DFT results

Compound & Case & Method & Remark & ⁷¹Ga NMR quadrupolar coupling parameter C_Q [MHz] & Electric field gradient asymmetry parameter \\
\hline
InGaZnO$_4$ in the amorphous phase & Ga atom (bonded to 4 O; 3.74 Å from the defect) at an O vacancy (charge +2; the missing O was bonded to 3 In and 1 Ga; nearest metals In at 2.2 Å, Ga at 2.2 Å, In at 2.4 Å, In at 2.9 Å and Zn at 3.5 Å) & r2SCAN & such values missed their lab check; a learned potential made the glass & 9.8 & 0.57 \\